the (1 1 0) HfNbIn surface [I4mm] (7.5 Å thin film) was studied in HSE06 hybrid DFT, where its vacuum work function equals 4.4 eV.
Within DFT (PBEsol), the (1 1 0) Fe5Pt4Pd surface [P2/m] (4.6 Å thin film) is found to have a vacuum work function of 5.1 eV.